DFT results

RhSi (Pnma), helium trapped by the rhodium vacancy, He next to 6 Si and 4 Rh by r²SCAN => vibrational energy ħω of He in the fixed host (lowest of three modes) 51 meV, vibrational energy ħω of He in the fixed host (middle of three modes) 70 meV, vibrational energy ħω of He in the fixed host (highest of three modes) 80 meV
amorphous indium gallium zinc oxide with an atomic ratio of In:Ga:Zn = 2:1:2, Zn atom (neighbours O at 1.87, 1.94, 1.99 and 2.23 Å; nearest metal Zn at 2.62 Å), defect-free, quenched sample 5 by r²SCAN (remark: not checked against measurements; a learned potential made the glass) => initial-state Zn 1s binding-energy shift (relative to its element's mean in the defect-free film) 0.32 eV